Simulation summary

Formula, Space group, Case, Functional, Electron effective mass [m_e]
hexagonal GaBN₂, P6̄m2, P = 4 GPa, r2SCAN+D4, 0.44
rhombohedral Sc₄Al₃N₇, R3m, -, r²SCAN, 0.41
CCl4, Fdd2, -, GLLB-SC, 2.02
BaCaTi2O6, Amm2, -1.5% biaxial strain in the (010) plane, GGA-PBEsol, 0.62
triclinic C₆H₈In₂O₄, P1̄, -, TM, 0.72
trigonal ZrSnS₂Se₂, P3m1, -, rev-vdW-DF2, 0.42
rhombohedral Ba₃V₂O₈, R3̄m, -, r²SCAN, 2.17
calcite-type InBO3, R-3c, -, r²SCAN, 0.44